Calculated properties

Formula; Space group; Case; Theory; Density of states within about 0.4 eV of the Fermi level [states/eV per atom]
GaZr₄Si; I422, #97; Li at the Ga position (LiGa), 1 in 4; HSE06; 0.627
Zn₂Pd₈P; P4/mmm, #123; Cd at the Zn position (CdZn), 1 in 8; vdW-DF3-opt1; 0.693